With RPBE, we obtain for Co segregated at the Σ3 (112)[1-10] symmetric tilt grain boundary in fcc Ir (area per solute atom of 0.72 nm²) (remark: only its sign in r2SCAN was checked against measurements) a change in ideal work of separation per segregant atom, Rice-Wang thermodynamic model, segregant at its most favourable site on either fracture surface (negative if embrittling) of -0.05 eV.